First-principles data

SnK2RbSb3 (Cm), (010) surface, slab thickness = 4.3 Å; DFT (LDA) (remark: doubtful: it includes the strain energy of another functional's geometry); surface energy: 0.43 J/m2
InRh2La2 (P4/mbm), (100) surface, slab thickness = 11.4 Å; optB88-vdW (remark: doubtful: it includes the strain energy of another functional's geometry); surface energy: 1.31 J/m2
ReUB3 (P63/mmc), Sc dopant on a U site, 1/12 substitution; r²SCAN+D3(BJ)+SOC (remark: doubtful); density of states within about 0.4 eV of the Fermi level: 0.585 states/eV per atom
Cu4Ti3Ge2 (P31m), neutral Cu antisite on the Ti site, 27-atom supercell; DFT-r2SCAN; mean outward shift of the defect site's first shell of neighbours: -0.012 Å; largest shift of a host atom: 0.246 Å
VAgLiKO4 (I-4); TASK; calculated band gap: 3.26 eV
AlFe6Ge (P-6m2), neutral Ge antisite on the Fe site (site 2 of 2), 24-atom simulation cell, with respect to the elemental phases; DFT-HSE06 (remark: doubtful: it includes the strain energy of another functional's geometry); formation energy: 0.52 eV
Nb2PtSi2 (P4/mbm), Au substituting for Pt, 1 in 6; optPBE-vdW (remark: doubtful: it includes the strain energy of another functional's geometry); substitution energy: 1.57 eV
Ni3Pt4W2, (100) slab, roughly 8 angstroms thick, using the ordered phase's crystallographic axes, outermost nickel atoms replaced by palladium; HSE03; density of states within about 0.2 eV of the Fermi level: 0.522 states/eV per atom
PtMnBaO6 (P312); HISS; magnetic moment: 0.11 μB/atom
SnAu2Sb2 (R-3m), (0001) surface, slab thickness = 8.0 Å; DFT-r2SCAN; surface energy: 0.68 J/m2
Sn2MgO3 (Pmmn), atomically thin sheet, 2-layer; rev-vdW-DF2; ionization potential: 4.55 eV
Hf2SnGeO8 (Cmm2), neutral Sn-on-Ge antisite, 48-atom cell, from the pure elements; DFT-HSE06; formation energy: -0.17 eV